First-principles data

methylated amorphous SiO2 (a model of SiOCH), with 2.8 Si-CH3 and 1.4 OH per nm², reaction O-H* + SiCl4 → O-SiCl3* + HCl, 1.45 nm² cell, gas at 10 Pa by transition-state theory on r2SCAN+rVV10 (remark: this method missed its lab check on sticking probabilities; one patch of a glass that a learned potential made; the slab may have a lower form) → log10 of the net rate per site in s⁻¹, ignoring competing reactions (150 °C) -7.3, log10 of the net rate per site in s⁻¹, ignoring competing reactions (250 °C) -6.0, log10 of the net rate per site in s⁻¹, ignoring competing reactions (350 °C) -5.0, log10 of the net rate per site in s⁻¹, ignoring competing reactions (450 °C) -4.4